{"formula": "the reaction Ta((CH3)3CN)(N(CH3)2)* → Ta(N(CH3)2)* + (CH3)3CN* on Al-terminated Al3Ta(110)", "xc": "harmonic transition-state theory on optB88-vdW//rev-vdW-DF2", "remark": "the same calculation in rev-vdW-DF2 missed its lab check on barriers", "log10 kf(200 °C) in s⁻¹": -4.9, "log10 kf(300 °C) in s⁻¹": -1.8, "log10 kf(400 °C) in s⁻¹": 0.4, "log10(k_rev/s⁻¹) at 300 °C, per site at unit coverages": 6.4}
{"formula": "otherwise H-covered Ge(001)-2×1", "case": "reaction SiH2Cl2(g) → SiHCl2* + H* (dissociative adsorption) at the two atoms of one dimer (bare Ge and bare Ge), 2.56 nm² cell", "xc": "HSE06-D3(BJ)//r2SCAN+rVV10", "remark": "r2SCAN+rVV10 missed its lab check on barriers", "Ea (relative to the adsorbed state) [eV]": 0.55, "saddle-point energy relative to the separated reactants [eV]": -0.03, "reverse barrier [eV]": 1.92, "overall reaction barrier, maximum energy rise from any state to a subsequent state [eV]": 0.55}